{"formula": "reaction Mo(PhEt)2* → Mo(PhEt)* + PhEt* on Mo(321)", "case": "PhEt: ethylbenzene", "xc": "rev-vdW-DF2", "remark": "the barrier may be too low, as DFT didn't follow the whole path", "length of the breaking Mo-C bond in the transition state [Å]": 3.25, "transition-state imaginary-mode wavenumber with immobile slab atoms, sign dropped [cm-1]": 63, "net atomic Bader charges summed over the adsorbate in the transition state [e]": -1.44, "ZPE(TS) − ZPE(reactant state) [eV]": 0.01}
{"formula": "reaction Mo(cyclo[CCHCHCHCHCH])* → Mo* + cyclo[CCHCHCHCHCH]* on Si-terminated tetragonal MoSi2(112)", "xc": "rev-vdW-DF2", "remark": "DFT didn't follow the whole path", "length of the breaking Mo-C bond in the transition state [Å]": 2.37, "transition-state imaginary-mode wavenumber with immobile slab atoms, sign dropped [cm-1]": 73, "net atomic Bader charges summed over the adsorbate in the transition state [e]": -0.41, "ZPE(TS) − ZPE(reactant state) [eV]": -0.05}